Calculated properties

Q: What does DFT (r2SCAN) give for Sb on Cu's site in CuAl2 [I4/mcm] (remark: not checked against measurements)?
A: The formation energy above that of the most favorable Sb site, at the Cu-rich extreme where the formation energy of a native defect falls to zero is 2.10 eV, the formation energy above that of the most favorable Sb site, at the Al-rich extreme where the formation energy of a native defect falls to zero is 0.77 eV and the defect formation energy relative to the lowest-energy Sb site, with chemical potentials halfway between their extremes is 1.44 eV.

Task: estimate the RPBE result for an antimony interstitial (Sb(i)) in cobalt disilicide (CoSi2) [Fm-3m] (remark: not checked against measurements; may not be converged with the cell's size).
Answer: formation energy above that of the most favorable Sb site, at the Co-rich extreme where the formation energy of a native defect falls to zero 4.79 eV, formation energy above that of the most favorable Sb site, at the Si-rich extreme where the formation energy of a native defect falls to zero 4.34 eV and defect formation energy relative to the lowest-energy Sb site, with chemical potentials halfway between their extremes 4.57 eV

Q: What does RPBE give for an antimony substitutional on nickel (Sb(Ni)) in nickel monosilicide (NiSi) [Pnma] (remark: not checked against measurements)?
A: The formation energy above that of the most favorable Sb site, at the Ni-rich extreme where the formation energy of a native defect falls to zero is 4.21 eV, the formation energy above that of the most favorable Sb site, at the Si-rich extreme where the formation energy of a native defect falls to zero is 0.46 eV and the defect formation energy relative to the lowest-energy Sb site, with chemical potentials halfway between their extremes is 2.33 eV.